{"formula": "β-Si₃N₄", "xc": "HSE06@PBE", "calculated largest energy gap near the Fermi level [eV]": 5.784, "calculated E_LUMO − E_HOMO [eV]": 5.784, "experimental value": "Si3N4 (amorphous): band gap = 5.0 eV (stoichiometric)"}